IrOsHf2 (Fm-3m, No. 225), spin-unpolarized; DFT-r2SCAN; crystallographic density Dx 17.82 g cm⁻³; cohesive energy Ec 7.81 eV atom⁻¹; Fermi-level density of states 0.89 per eV per atom
Ta2ThKN5 (P4/mmm, No. 123); DFT-r2SCAN; enthalpy of formation -1.4 eV atom⁻¹
HgCa2TeO6 (P2_1, No. 4), spin-unpolarized; DFT-r2SCAN; shear modulus μ 62 GPa; modulus of elasticity in tension 161 GPa
Th2La2BaO8 (R-3m, No. 166); r2SCAN, of the electrons alone; n 2.089; optical birefringence 0.012
Lu3CaON3 (P4/mmm, No. 123); DFT-r2SCAN; crystallographic density Dx 9.63 g cm⁻³; energy above the lowest-energy combination of other phases 38 meV per atom; cohesive energy Ec 6.35 eV atom⁻¹
RuNbSi (P-62m, No. 189); DFT-r2SCAN; enthalpy of formation -0.7 eV atom⁻¹
Y4AsP2 (P2/m, No. 10); DFT-PBE; magnetization M 0.0 μB per atom
Rb2AgInCl6 double perovskite (Fm-3m); r2SCAN+rVV10; crystallographic density Dx 3.65 g cm⁻³; energy above the lowest-energy combination of other phases 1 meV per atom; cohesive energy Ec 3.21 eV atom⁻¹
Mo2NiO6 (P2_1/c, No. 14); r2SCAN+U; atomic volume 11 Å³/atom
Al3SiO5N (P1, No. 1); DFT-r2SCAN; atomic volume 8 Å³/atom
Al2MgH8 (C2, No. 5); DFT-HSE06; calculated band gap 4.4 eV
PtMgBa (Pnma, No. 62); DFT-PBE; enthalpy of formation -0.7 eV atom⁻¹